optB88-vdW//rev-vdW-DF2 gives the reaction Al(CH3CH(CH2)CH3)2(dmap)* → Al(CH3CH(CH2)CH3)(dmap)* + CH3CH(CH2)CH3* on Al/Ni-terminated NiAl(110) (dmap: 1-dimethylamino-2-propoxide) (remark: the same calculation in rev-vdW-DF2 missed its lab check) an activation barrier from the adsorbed reactant of 0.46 eV and an energy of the transition state relative to the gas-phase reactant of -1.56 eV.

DFT (r2SCAN) predicts that an In atom (neighbours O at 2.07, 2.09, 2.12, 2.17 and 2.28 Å; nearest metal Zn at 3.08 Å; 7.76 Å from the defect) at an O vacancy (charge +1; the missing O was bonded to 2 In, 1 Ga and 1 Zn; nearest metals Ga at 1.9 Å, Zn at 2.4 Å, In at 2.7 Å, In at 2.8 Å and Zn at 3.4 Å) in amorphous InGaZnO4 of low density (4.75 g/cm³) (remark: not checked against measurements; a learned potential made the glass; this method's Ga and In couplings were 30 to 70% too small in two measured radicals; the isotropic part lacks core polarization; this form is never the stable one in HSE06) has an isotropic ¹¹⁵In hyperfine coupling of 71.8 MHz, a principal ¹¹⁵In hyperfine value (smallest in size) of 71.1 MHz, a principal ¹¹⁵In hyperfine value (middle in size) of 71.2 MHz and a principal ¹¹⁵In hyperfine value (largest in size) of 73.1 MHz.

rev-vdW-DF2 on r²SCAN+rVV10 geometries predicts that a single Sb atom on freestanding graphene with a double vacancy (remark: the same calculation in r2SCAN+rVV10 missed its lab check) has a binding energy (at its deepest site, against the free atom, positive if bound) of 3.83 eV, an energy relative to the free atom (at the transition state for passing through) of -2.76 eV, an energy relative to an adatom on the pristine sheet (at its deepest site) of -3.65 eV and an energy relative to an adatom on the pristine sheet (at the transition state for passing through) of -2.58 eV.

ωB97M-V/SMD//B3LYP-D4 predicts that the second transition state in the aqueous cleavage of the Si-O bond of Si(OH)2F-OSi(OH)3 (a cluster model of SiO2) by NH2OH (by its O) (3 further explicit waters, etchant at 1 mol/L, associative path; at this point: 3 H transfers) has a Si-O Wiberg bond order (bond to the leaving group) of 0.41, an intrinsic atomic orbital charge on the central Si of 1.91 e and an intrinsic atomic orbital charge on the leaving O of -0.91 e.

DFT (r2SCAN) gives GaN:La (16.7 cat%), layered hexagonal structure with the layers fixed flat (stress-free, one quasi-random Ga40La8N48 cell) (remark: the same calculation in HSE06 missed its lab check) a theoretical band gap (counting any defect levels) of 1.46 eV.

rev-vdW-DF2 predicts that CH<sub>2</sub>C(O)CHCC(CC)CC adsorbed on the Ru(10-11) surface has a shortest bond from adsorbate C to surface Ru of 1.97 Å, a shortest bond from adsorbate O to surface Ru of 2.06 Å, a longest C-C bond length within the adsorbate of 1.48 Å and a C-O bond length within the adsorbate of 1.36 Å.

HSE06 (partly with r²SCAN force constants) + T-matrix and Boltzmann transport gives the F<sub>P</sub> defect in indium phosphide (neutral, F relaxed off the site, like an interstitial beside a vacancy) (remark: the same calculation in r2SCAN missed its lab check; rough, as it's largely extrapolated to long waves; rough, as an atom is too loosely held to be harmonic) a lattice thermal conductivity at 300 K (1e21 defects/cm³) of 6.74 W/(m K).

DFT (r2SCAN) predicts that aluminum nitride [P6<sub>3</sub>mc] (wurtzite structure, in biaxial tension in (0001), equal strains in the plane, free along its normal) (remark: not checked against measurements) has an ideal biaxial strength (first peak of the true stress) of 25.2 GPa, an engineering biaxial strain at the peak stress of 7.5 % and a ratio of the ideal strength to the biaxial modulus of 0.051.

HSE06 on r²SCAN geometries predicts that an O atom (bonded to 2 In and 1 Ga at 1.82 to 2.12 Å) (the lower in coupling of 2 such) in amorphous indium gallium zinc oxide with an atomic ratio of In:Ga:Zn = 3:2:1 (defect-free, quenched sample 1) (remark: such values missed their lab check; a learned potential made the glass) has a quadrupole coupling C_Q of ¹⁷O of 5.71 MHz.

RPBE on rescaled rev-vdW-DF2 geometries predicts that the Ru_Co defect 3.8 Å beneath the Co/Si-terminated (110) surface of CoSi<sub>2</sub> (remark: the same calculation in rev-vdW-DF2 missed its lab check on pure metals) has a substitution energy (Ru taken from solid Ru, Co returned to ferromagnetic solid Co) of 0.71 eV.

r²SCAN+rVV10 gives one Mg atom on free-standing monolayer h-BN with a single B vacancy whose 3 rim atoms are replaced by O (where it lands) a Bader charge of Mg of 0.08 e, a Hirshfeld moment of Mg of 0.00 μB, a net spin moment of 0 μB and a shortest Mg-O distance of 3.40 Å.

LDA on PBEsol geometries gives site-exchange disorder in tantalum disilicide [P6<sub>2</sub>22] (long-range order parameter 0.90, where 1 is ordered and 0 random) a density of states at the Fermi level of 0.36 states/(eV atom) and an energy above the perfect crystal of 0.126 eV/atom.

RPBE//rev-vdW-DF2 predicts that breakdown of COH already adsorbed on iridium (111) into OH* and adsorbed C (remark: not checked against measurements) has a reaction energy (each species adsorbed separately) of 1.01 eV.

PBE0-D3(BJ)//ωB97X-D3(BJ) gives the gas-phase dissociative electron attachment e⁻ + Re(O)H → ReO⁻ + H (remark: not checked against measurements; a ground state's spin is unsure) a thermochemical threshold energy at 0 K of 1.68 eV.

transition-state theory on rev-vdW-DF2//r²SCAN+rVV10 (no better than guessing on published processes) predicts that the initial uptake of tetrakis(ethylmethylamido)hafnium after the inhibitor acetic acid (100 Pa; a layer with a one-molecule gap in each cell wherever it stays) on bare Cu(111) versus amorphous SiO2 with 4.1 OH per nm² (precursor at 10 Pa) (remark: this method missed its lab check on sticking probabilities; first steps on ideal surfaces, not a film's selectivity; one patch of a glass that a learned potential made; the slab has a lower form; this approach missed its lab check on selectivity; uptake on Cu(111) is rough; uptake on SiO2 is rough) has a log10 of the uptake rate on Cu(111) over that on SiO2 (150 °C) of -13.9.

r²SCAN on HSE06 geometries gives Ge on Si's site next to a vacancy of Si in diamond cubic Si [Fd-3m] (charge +1, spin 1/2, about Cs symmetry, nucleus: Si with 4 Si at 2.36 Å, 5.92 Å from the atom with the most spin, mean of 2 alike) (remark: sensitive to the k-mesh) a net spin on the atom (in its Voronoi cell) of 0.015 electrons.

DFT (r2SCAN) predicts that an added Ti atom (bonded to 5 O at 1.79 to 2.16 Å; 3.3 Å into the monoclinic HfO2(010) from the electrode's outer plane) at Ti on Hf's site (3.3 Å into the monoclinic HfO2(010) from the electrode's outer plane) in a stack of monoclinic HfO2(010) between TiN(001) electrodes (remark: one small model of the interface; the stack has a lower, rebuilt form; includes a wider rearrangement of the stack) has a Bader charge of Ti (ground state) of 2.26 e and a gain of electrons on the atom with a core hole (in the bands within about 1 eV of the Fermi level) of 1.39.

r²SCAN+rVV10 gives P42/nmc-phase ZrO<sub>2</sub> whose cation sites are 6.25% Gd and whose O sites are 1.56% vacant, the vacancies compensating the dopant (clamped to the polar phase's (001) plane at +1% biaxial strain, in its own lowest orientation, one quasi-random Zr30Gd2O63 cell) (remark: this method missed its lab check) an energy relative to the polar Pca21 film of 13.9 meV per formula unit.

DFT (PBEsol) predicts that the band of the antisymmetric deformation of CH3 bonded to N (4 modes per cell) at the reacting site after the step N-H* + SiMe3(NMe2) → N-SiMe2(NMe2)* + CH4 on β-Si<sub>3</sub>N<sub>4</sub>(0001) with 6.0 NH<sub>2</sub>/nm² and 6.0 NH/nm² (1.5 nm² cell) (remark: not checked against measurements; the product may have lower forms) has an infrared intensity (per cell, field normal to the surface) of 16 km/mol.

r²SCAN+rVV10 with PBEsol's Born charges and ε∞ predicts that TiO<sub>2</sub> (anatase, 8 f.u.) with Ti partially replaced by 1 Sc and 1 V (lowest arrangement found, stress-free, space group P-42m, the ideal anatase cell's axes a ≤ b, single domain at 0 K and fixed strain) (remark: this method missed its lab check) has a permittivity between fields of ±1 MV/cm (along b) of 57.8, a polarization induced by 1 MV/cm (along b) of 5.03 μC/cm² and an energy density stored at 1 MV/cm (along b) of 2.50 J/cm³.

HSE06 on r²SCAN+rVV10 geometries predicts that orthorhombic antipolar ZrO<sub>2</sub> (space group No. 61, Pbca) containing calcium on 3.12% of its cation sites and charge-balancing oxygen vacancies on 1.56% of its O sites (clamped to the polar phase's (001) plane at -2% biaxial strain, in its own lowest orientation, one quasi-random Zr31CaO63 cell) (remark: not checked against measurements) has a theoretical band gap (counting any defect levels) of 5.24 eV.

HSE06 on r²SCAN geometries gives an O atom (neighbours In at 2.07 Å (which has 5 O), In at 2.09 Å (6 O), In at 2.14 Å (5 O); 3.36 Å from the defect) at an O vacancy (charge +1; the missing O was bonded to 1 In and 2 Ga; nearest metals Ga at 1.7 Å, In at 2.1 Å, Ga at 2.1 Å, Ga at 3.2 Å and In at 3.2 Å) in indium gallium oxide (amorphous, 3 In per 1 Ga) (remark: a learned potential made the glass; this form is never the stable one in HSE06) a net s spin on the atom (in its PAW sphere) of 0.006 electrons and a net p spin on the atom (in its PAW sphere) of 0.055 electrons.

DFT (r2SCAN) gives the O<sub>C</sub> defect in 4H-silicon carbide [P6<sub>3</sub>mc] (on the 2b site with 4 Si neighbours at a mean 1.88 Å) a unpaired electrons (charge +2) of 0.0, a unpaired electrons (charge +1) of 1, a unpaired electrons (charge 0) of 0.0 and a local moment on the O atom (charge +1, in its PAW sphere) of 0.05 μB.

rev-vdW-DF2//r²SCAN+rVV10 gives the reaction MoCl5 → MoCl4* + Cl* at a full inhibitor layer of pyrrole (bound by pyrrole → C4H4N* + ½ H2; 4.7 per nm²) on bare (110) face of tungsten (1.48 nm² cell) (remark: not checked against measurements; from a constrained structure, not a true saddle; the top may be a constrained point on the way into the layer) a transition-state energy (relative to the separated reactants) of -0.32 eV and a shift of the transition-state energy by the inhibitor (inhibited less uninhibited surface, each at its best site) of 5.82 eV.